DFT results

Cr3TlSe5 [C2/m] / DFT-r2SCAN / density: 6.22 g/cm³ / energy above competing phases: -5 meV/atom / cohesive energy: 3.61 eV/atom
Zn5Ni3Ba [Cmcm] / r2SCAN+rVV10 / density: 7.15 g/cm³ / energy above competing phases: 114 meV/atom / cohesive energy: 2.95 eV/atom / states at Fermi level: 0.52 per eV per atom
Zn2AcGeSi [P4/nmm] / r2SCAN+rVV10 / density: 7.56 g/cm³ / energy above competing phases: 34 meV/atom / cohesive energy: 3.67 eV/atom / states at Fermi level: 0.36 per eV per atom
Th4Mn6Ge4C3 [C2/m] / DFT-r2SCAN / density: 8.86 g/cm³ / energy above competing phases: 13 meV/atom / cohesive energy: 5.33 eV/atom / states at Fermi level: 0.28 per eV per atom
Pb7Tl2Na2Cs4 [C2] / DFT-r2SCAN / density: 5.70 g/cm³ / energy above competing phases: 28 meV/atom
MnWO4 [C2/m] / r2SCAN+rVV10 / density: 8.01 g/cm³ / cohesive energy: 6.10 eV/atom / states at Fermi level: 0.20 per eV per atom [lab value: MnWO4 (huebnerite, P2/c): density 7.2 g/cm³ (mineral, from specific gravity)]
perovskite CsCaH3 [Pm-3m] / DFT-r2SCAN / density: 3.00 g/cm³ / energy above competing phases: 6 meV/atom / cohesive energy: 2.46 eV/atom
Re2UTh2 [P4/mbm] / DFT-r2SCAN / density: 15.30 g/cm³ / energy above competing phases: 199 meV/atom / cohesive energy: 6.33 eV/atom / states at Fermi level: 0.82 per eV per atom
MoWOBr3Cl4 [P1] / r2SCAN+rVV10 / density: 3.88 g/cm³ / cohesive energy: 3.81 eV/atom
inverse Heusler RhFe2Si / DFT-r2SCAN / density: 8.39 g/cm³ / energy above competing phases: 33 meV/atom / cohesive energy: 5.27 eV/atom / states at Fermi level: 0.37 per eV per atom
Ga4AuPd [R-3m] / DFT-r2SCAN / density: 8.89 g/cm³ / energy above competing phases: 3 meV/atom / cohesive energy: 3.49 eV/atom / states at Fermi level: 0.35 per eV per atom
Th2CN4 [C2/m] / r2SCAN+rVV10 / density: 6.54 g/cm³ / cohesive energy: 7.06 eV/atom